Computed values

Formula; Space group; System; Functional; Remark; Result
orthorhombic C2N2 (cyanogen); Pbca; -; PET-OMat-S+D3(BJ) (machine-learned potential); -; atomic volume 17.9 Å³/atom
trigonal ordered BaI1.5Br0.5; P-3m1; -; DFT (PBEsol); doubtful: two programs disagree under PBEsol; calculated minimum vertical band gap 2.268 eV
MnN2Se2; P-3m1; +3% biaxial strain in the (0001) plane, other dimensions held; rev-vdW-DF2; -; calculated bandgap energy 0.00 eV
tetragonal In2Ge2O7 (indium germanate); P43212; lattice parameters set to Y2Ge2O7 values; DFT (r2SCAN); -; "lowest zone-centre optic mode frequency (negative when imaginary) 51.85 1/cm; average ε∞ 4.050; n_avg (long-wavelength limit, mean over directions) 2.012"